First-principles data

r²SCAN gives VOsBe₂ in I4/mmm a magnetization M of 0.00 Bohr magnetons per atom.
r²SCAN predicts that Zr₅Si₃C in P6₃/mcm has a magnetization M of 0.00 Bohr magnetons per atom.
r²SCAN gives Cr2SnF8 in P-1 a magnetization M of 0.00 Bohr magnetons per atom.
r²SCAN gives Zr5OsTe3 in Pnma (remark: the magnetic order is undecided) a magnetization M of 0.04 Bohr magnetons per atom.
r²SCAN gives BiHf₄Zr₃O₁₆ in P1 a magnetization M of 0.00 Bohr magnetons per atom.
r²SCAN gives Ta₈C₆N₃ in P3̄1m a magnetization M of 0.00 Bohr magnetons per atom.
r2SCAN+rVV10 gives Hg2Zn5Al2Se6S4 in P-4m2 a magnetization M of 0.00 Bohr magnetons per atom.
r2SCAN+rVV10 predicts that ThNi₃ in Immm (remark: the magnetic order is undecided) has a magnetization M of 0.08 Bohr magnetons per atom.